Calculated properties

Nb5Au4Si4 [I4/m] was studied in DFT-r2SCAN, where its Nb 4d PDOS at E_F (states/eV/Nb atom) equals 0.79, its Au 5d PDOS at E_F (states/eV/Au atom) equals 0.11 and its Si 3p PDOS at E_F (states/eV/Si atom) equals 0.12. Within DFT-r2SCAN, tetragonal CoCuZnGa [P4mm] is found to have a Co 3d PDOS at E_F (states/eV/Co atom) of 0.67, a Cu 3d PDOS at E_F (states/eV/Cu atom) of 0.083, a Zn 3d PDOS at E_F (states/eV/Zn atom) of 0.013, a Ga 4s PDOS at E_F (states/eV/Ga atom) of 0.054 and a Ga 4p PDOS at E_F (states/eV/Ga atom) of 0.22. Within DFT-r2SCAN, orthorhombic La12Co5Sn [Immm] is found to have a La 5d PDOS at E_F (states/eV/La atom) of 0.62, a La 4f PDOS at E_F (states/eV/La atom) of 0.061, a Co 3d PDOS at E_F (states/eV/Co atom) of 0.34, a Sn 5s PDOS at E_F (states/eV/Sn atom) of 0.013 and a Sn 5p PDOS at E_F (states/eV/Sn atom) of 0.26. Within DFT-r2SCAN, MnRhCuGa [F-43m] is found to have a Mn 3d PDOS at E_F (states/eV/Mn atom) of 0.33, a Rh 4d PDOS at E_F (states/eV/Rh atom) of 0.49, a Cu 3d PDOS at E_F (states/eV/Cu atom) of 0.12, a Ga 4s PDOS at E_F (states/eV/Ga atom) of 0.046 and a Ga 4p PDOS at E_F (states/eV/Ga atom) of 0.40. LaPt2GaAl [P4/nmm] was studied in DFT-r2SCAN, where its La 5d PDOS at E_F (states/eV/La atom) equals 0.86, its La 4f PDOS at E_F (states/eV/La atom) equals 0.098, its Pt 5d PDOS at E_F (states/eV/Pt atom) equals 0.29, its Ga 4s PDOS at E_F (states/eV/Ga atom) equals 0.036, its Ga 4p PDOS at E_F (states/eV/Ga atom) equals 0.55 and its Al 3p PDOS at E_F (states/eV/Al atom) equals 0.57. SrAgZnAl2 [Imm2] was studied in DFT-r2SCAN, where its Sr 4d PDOS at E_F (states/eV/Sr atom) equals 0.66, its Ag 4d PDOS at E_F (states/eV/Ag atom) equals 0.069, its Zn 3d PDOS at E_F (states/eV/Zn atom) equals 0.010 and its Al 3p PDOS at E_F (states/eV/Al atom) equals 0.51. Within DFT-r2SCAN, LaNi4Pd [Cmmm] is found to have a La 5d PDOS at E_F (states/eV/La atom) of 0.26, a La 4f PDOS at E_F (states/eV/La atom) of 0.043, a Ni 3d PDOS at E_F (states/eV/Ni atom) of 0.86 and a Pd 4d PDOS at E_F (states/eV/Pd atom) of 0.24. hexagonal BaMg3Ag [P63/mmc] was studied in DFT-r2SCAN, where its Ba 5d PDOS at E_F (states/eV/Ba atom) equals 2.04 and its Ag 4d PDOS at E_F (states/eV/Ag atom) equals 0.032. hexagonal La6IrGe2 [P-62m] was studied in DFT-r2SCAN, where its La 5d PDOS at E_F (states/eV/La atom) equals 1.31, its La 4f PDOS at E_F (states/eV/La atom) equals 0.16, its Ir 5d PDOS at E_F (states/eV/Ir atom) equals 0.48, its Ge 4s PDOS at E_F (states/eV/Ge atom) equals 0.030 and its Ge 4p PDOS at E_F (states/eV/Ge atom) equals 0.27. cubic Mn2CrAl [Fm-3m] was studied in DFT-r2SCAN, where its Mn 3d PDOS at E_F (states/eV/Mn atom) equals 0.49, its Cr 3d PDOS at E_F (states/eV/Cr atom) equals 1.09 and its Al 3p PDOS at E_F (states/eV/Al atom) equals 0.32. Within DFT-r2SCAN, orthorhombic CaPdAs2 [Cmcm] is found to have a Ca 3d PDOS at E_F (states/eV/Ca atom) of 0.11, a Pd 4d PDOS at E_F (states/eV/Pd atom) of 0.070, an As 4s PDOS at E_F (states/eV/As atom) of 0.031 and an As 4p PDOS at E_F (states/eV/As atom) of 0.16. rhombohedral In2Ga3 [R-3m] was studied in DFT-r2SCAN, where its In 5s PDOS at E_F (states/eV/In atom) equals 0.13, its In 5p PDOS at E_F (states/eV/In atom) equals 0.27, its Ga 4s PDOS at E_F (states/eV/Ga atom) equals 0.11 and its Ga 4p PDOS at E_F (states/eV/Ga atom) equals 0.27.